{"formula": "HfZrTi2N4", "sg": "R-3m", "case": "(11-20) surface, 6.2 Å film", "xc": "PBEsol+DMFT", "calculated band gap Eg [eV]": 0.00}